Computed values

hexagonal SiC (space group P6₃mc, hexagonal), interstitial carbon at the basal 90° Shockley partial with an silicon core, 4H polytype, Burgers vector 1/3⟨1-100⟩, line along ⟨11-20⟩, glide plane (0001), core structure: glide set, with the single-period reconstruction, one defect per 12.3 Å of line; DFT (r2SCAN); distance of its best site from the core's centre (charge 0): 0.8 Å; excess Voronoi volume of its best site in the clean core (charge 0): 4.2 %
cubic InP (space group F4̄3m, cubic), missing phosphorus atom at the indium-terminated core of the 30° Shockley partial, Burgers vector 1/6⟨112⟩, line along ⟨110⟩, glide plane (111), core structure: glide set, with its core atoms paired along the line, one defect per 16.7 Å of line; DFT (r2SCAN); distance of its best site from the core's centre (charge +1): 2.2 Å; excess Voronoi volume of its best site in the clean core (charge +1): -0.8 %